DFT results

When a surface Hf atom (bonded to 6 O, and to O of the adsorbate; 1.3 Å below the adsorbate-free surface's top heavy atom) beside intact adsorbed CF3COOH on clean m-HfO2(-111) (θ = 0.76 nm⁻²) is calculated with r²SCAN ΔSCF on r²SCAN+rVV10 geometries (remark: its lab check passed, but had no case like this; at best metastable, as a reacted form is lower; a bond of the surface opens; less sure for a transition metal in a compound), the Hf 4f7/2 binding energy shift relative to the substrate peak is 0.15 eV, the Hf 4f7/2 CLS in the initial-state approximation, relative to the substrate peak is 0.01 eV and the final-state contribution to the Hf 4f7/2 core-level shift relative to the substrate peak is 0.14 eV.